Sb2V2P3Cl3 (Pmm2), at p = 1.5 GPa by AM05 => volume per atom 21.2 Å³ per atom